orthorhombic Si2N2O (space group Cmc21, #36), (010)-oriented surface, sinoite structure, axes c < b < a, 16.5 Å slab, relaxed in the 1×1 cell, cut between atomic planes 1.37 Å apart, with N outermost on both sides by DFT-r2SCAN (remark: may be a surface state) => ionization energy from the highest occupied level 6.79 eV